Task: estimate the r²SCAN result for Nb13Au3 (#47).
Answer: orbital-resolved DOS at E_F for Nb 4d (eV⁻¹ per Nb atom) 1.10 and orbital-resolved DOS at E_F for Au 5d (eV⁻¹ per Au atom) 0.25

Q: What does r²SCAN give for BaOsGa3 (#221)?
A: The orbital-resolved DOS at E_F for Ba 5d (eV⁻¹ per Ba atom) is 0.84, the orbital-resolved DOS at E_F for Os 5d (eV⁻¹ per Os atom) is 0.47, the orbital-resolved DOS at E_F for Ga 4s (eV⁻¹ per Ga atom) is 0.002 and the orbital-resolved DOS at E_F for Ga 4p (eV⁻¹ per Ga atom) is 0.17.

Q: What does r²SCAN give for Hf5Si3N (#193)?
A: The orbital-resolved DOS at E_F for Hf 5d (eV⁻¹ per Hf atom) is 0.45, the orbital-resolved DOS at E_F for Si 3p (eV⁻¹ per Si atom) is 0.080 and the orbital-resolved DOS at E_F for N 2p (eV⁻¹ per N atom) is 0.062.

Q: What does r²SCAN give for YZn4 (#139)?
A: The orbital-resolved DOS at E_F for Y 4d (eV⁻¹ per Y atom) is 1.27 and the orbital-resolved DOS at E_F for Zn 3d (eV⁻¹ per Zn atom) is 0.010.